{"compound": "KBeCl3", "space_group": "C2/m", "method": "hybrid DFT (HSE06)", "computed bandgap [eV]": 7.24}
{"compound": "monoclinic CoTb₂Ge₂", "space_group": "C2/m", "method": "DFT (r2SCAN)", "Fermi-level density of states [per eV per atom]": 0.47}
{"compound": "KPrF4", "space_group": "Pnma", "method": "DFT (r2SCAN)", "bulk modulus [GPa]": 63}
{"compound": "PdAgAu", "space_group": "C2", "method": "DFT (r2SCAN)", "Pd-4d N(EF) per eV per Pd atom": 0.37, "Ag-4d N(EF) per eV per Ag atom": 0.038, "Au-5d N(EF) per eV per Au atom": 0.083}
{"compound": "monoclinic Bi₂AgBa₂", "space_group": "C2/m", "method": "hybrid DFT (HSE06)", "computed band gap with SOC [eV]": 0.00}
{"compound": "orthorhombic Sn₃CuLa", "space_group": "Cmmm", "method": "DFT (r2SCAN)", "⟨q_Bader⟩(La) [e]": 1.43, "⟨q_Bader⟩(Cu) [e]": -0.38, "⟨q_Bader⟩(Sn) [e]": -0.35}
{"compound": "monoclinic PdCuLi₂O₄", "space_group": "P2/m", "method": "DFT (r2SCAN)", "ΔE_hull [meV per atom]": 41, "crystal binding energy relative to isolated atoms [eV/atom]": 4.05, "crystal density [g/cc]": 5.44}
{"compound": "monoclinic C₇H₄BClF₃KO", "space_group": "P2₁/c", "method": "r2SCAN+rVV10", "crystal density [g/cc]": 1.88}
{"compound": "monoclinic AlCoLa", "space_group": "C2/m", "method": "DFT (r2SCAN)", "bare plasma frequency ωpl [eV]": 2.74, "rms Fermi velocity ⟨v_F²⟩^(1/2) [×10⁵ m/s]": 3.01, "figure of merit ρ0λ [×10⁻¹⁶ Ω m²]": 22.0, "minimum plasma energy ħω_p [eV]": 2.18, "Drude plasma energy (maximum over directions) [eV]": 3.44, "resistivity–mean free path product along the best axis [×10⁻¹⁶ Ω m²]": 13.9}
{"compound": "monoclinic Sn₅Ga₂Ca₄", "space_group": "P2/m", "method": "DFT (r2SCAN)", "bare conduction-electron plasma energy Ep [eV]": 3.35, "lowest unscreened intraband plasma energy over electric-field directions [eV]": 3.06, "lowest plasmon energy ħω_pl [eV]": 12.23, "plasmonic quality factor −ε1/ε2 at 633 nm": 0.01, "αs (opaque sample) [%]": 46, "visible transmittance T_vis at a film thickness of 10 nm [%]": 23}
{"compound": "samsonite (MnAg₄Sb₂S₆)", "method": "DFT (r2SCAN)", "⟨q_Bader⟩(Ag) [e]": 0.39, "⟨q_Bader⟩(Mn) [e]": 1.30, "⟨q_Bader⟩(Sb) [e]": 1.21, "⟨q_Bader⟩(S) [e]": -0.88}
{"compound": "triclinic Nb₂TaTi₄", "space_group": "P-1", "method": "DFT (r2SCAN)", "volume [A^3/atom]": 17.6}
{"compound": "Pb2YSbO6", "space_group": "C2/c", "method": "DFT (r2SCAN)", "elastic constant C44 [GPa]": 71.4, "elastic constant C55 [GPa]": 65.8, "elastic constant C66 [GPa]": 57.7, "elastic constant C15 [GPa]": -8.9, "elastic constant C25 [GPa]": 18.7, "elastic constant C35 [GPa]": 5.7}
{"compound": "monoclinic Sc₄SiSeS₂", "space_group": "P2/m", "method": "DFT (r2SCAN)", "elastic constant C11 [GPa]": 168, "elastic constant C12 [GPa]": 48.8, "elastic constant C13 [GPa]": 56.7, "elastic constant C22 [GPa]": 165, "elastic constant C23 [GPa]": 59.9, "elastic constant C33 [GPa]": 156}
{"compound": "Ho4Ir7Ge6", "space_group": "Im-3m", "method": "DFT (r2SCAN)", "first-neighbor distance r(Ir–Ge) [Å]": 2.57, "first-neighbor distance r(Ho–Ir) [Å]": 2.94}
{"compound": "orthorhombic Ag₄Mg₄Ca₃", "space_group": "Immm", "method": "DFT (r2SCAN)", "absorption cross section per particle volume (C_abs/V) for a small sphere immersed in water, 400 to 700 nm [μm²/μm³]": 25, "absorption cross section per particle volume (C_abs/V) for a small sphere immersed in water, 700 to 1350 nm [μm²/μm³]": 2.3}
{"compound": "orthorhombic SnGaI₂Cl", "space_group": "Cmcm", "method": "r2SCAN+rVV10", "hole effective mass along the a axis [m_0]": 0.42, "hole eff. mass (b direction) [m_0]": 0.47, "hole effective mass along c [m_0]": 0.92}
{"compound": "monoclinic N₂H₈S₂O₈", "space_group": "P2₁/c", "observed": "refractive index 1.5016 (monoclinic, at 589 nm, anisotropic crystal)", "method": "r2SCAN+rVV10 shifted to the HSE06 gap", "long-wavelength refractive index": 1.58, "ion-clamped dielectric constant": 2.50, "real refractive index (589 nm)": 1.59, "double refraction at long wavelengths": 0.105, "Δn(589 nm)": 0.113, "Vd": 73}
{"compound": "orthorhombic Bi₂Ca₃O", "space_group": "Cmcm", "method": "r2SCAN+rVV10", "first-neighbor distance r(Ca–O) [Å]": 2.16, "first-neighbor distance r(Ca–Bi) [Å]": 3.31}
{"compound": "monoclinic MnSb₂Te₄", "space_group": "C2/m", "method": "r2SCAN+rVV10", "bulk modulus [GPa]": 28}
{"compound": "monoclinic UK₂RbTe₄", "space_group": "P2/m", "method": "r2SCAN+rVV10", "first-neighbor distance r(U–Te) [Å]": 2.92, "first-neighbor distance r(K–Te) [Å]": 3.39, "first-neighbor distance r(Rb–Te) [Å]": 3.50}
{"compound": "K3LiSiO4", "space_group": "P21/c", "method": "DFT (r2SCAN)", "number of 3p electrons per potassium atom in filled states": 5.9, "occupied K 3p band centre relative to the VBM [eV]": -12.27, "number of 3p electrons per silicon atom in filled states": 0.9, "occupied Si 3p band centre relative to the VBM [eV]": -3.08, "number of 2p electrons per oxygen atom in filled states": 5.3, "occupied O 2p band centre relative to the VBM [eV]": -1.56}
{"compound": "cubic AlCoNbLi", "space_group": "F-43m", "method": "DFT (r2SCAN)", "first-neighbor distance r(Li–Al) [Å]": 2.56, "first-neighbor distance r(Li–Nb) [Å]": 2.56, "first-neighbor distance r(Nb–Co) [Å]": 2.56}
{"compound": "orthorhombic PdErGe", "space_group": "Imm2", "method": "DFT (r2SCAN)", "elastic constant C44 [GPa]": 46.7, "elastic constant C55 [GPa]": 61.0, "elastic constant C66 [GPa]": 45.3}